A neutral Pd interstitial in HfPdSi (Pnma) (24-atom cell, from the pure elements) was studied in r²SCAN+D3(BJ)-ATM, where its energy of formation equals 4.5 eV. A substitutional S impurity at the O site (site 3 of 4) in W2InCuO8 (P2, #3) (1 out of 16) was studied in HSE06, where its computed widest band gap in the vicinity of the Fermi level equals 1.516 eV and its computed electronic gap between occupied and empty levels equals 1.516 eV. Within LDA, InGa2AsSb2 (P3m1) is found to have a DOS within ~0.4 eV of EF of 0.103 states/eV per atom. A neutral Pt vacancy (site 3 of 3) in La2YPt4Ga3 (C222) (30-atom cell, from the pure elements) was studied in PBEsol, where its energy of formation equals 2.4 eV. A neutral Al vacancy (site 1 of 5) in Ga2Al5P4As3 (R3m) (42-atom cell, from the pure elements) was studied in HSE06 (remark: doubtful: it includes the strain energy of another functional's geometry), where its energy of formation equals 5.7 eV. a (1 1 0)-oriented Zn2Ni3W surface (P4/mmm, #123) (5.6 Å thick film) was studied in vdW-DF-cx, where its computed band gap equals 0.0 eV. a (10-10)-oriented Pb6Se5Te surface (P-3m1, #164) (3.8 Å thick film) was studied in HSE06, where its E_vac − E_CBM equals 3.5 eV. Within PBEsol, TiFeIrGa (F-43m) is found to have a mean atomic volume of 13 Å3/atom. a (0 0 1)-oriented PdPt2Fe3 surface (P2/m, #10) (19.6 Å thick film) was studied in r2SCAN, where its work function equals 4.9 eV. Au6Sr2Ba (P6/mmm, #191) was studied in PET-OMat-S (machine-learned potential), where its formation energy equals -0.7 eV per atom. In3AgAu2Ca3 (P-62m, #189) was studied in PET-OMat-S (machine-learned potential) (remark: without LO-TO splitting), where its highest phonon wavenumber at q = 0 (without LO–TO splitting) equals 179 cm⁻¹. Within EAM (force field), Cu5Ni (Amm2, #38) is found to have a mean atomic volume of 12 Å3/atom. The (11-20) surface of SrLa2P (R3m) (6.1 Å film) was studied in HSE06, where its work function equals 2.5 eV. SnAgNd (P6_3mc, #186) was studied in r2SCAN, where its net magnetization equals 1.1 μB/atom. The (10-10) surface of V3Mo3Sb2 (R32) (8.1 Å film) was studied in r2SCAN, where its mean nearest-neighbour (NN) spacing equals 2.495 Å, its film thickness (nucleus to nucleus) equals 6.692 Å and its separation of the closest pair of atoms equals 2.330 Å. Within vdW-DF-C09, Ge substituting for P (site 4 of 4) in In2GaP3 (Pmm2) (1 in 12) is found to have a computed electronic gap between occupied and empty levels of 0.000 eV.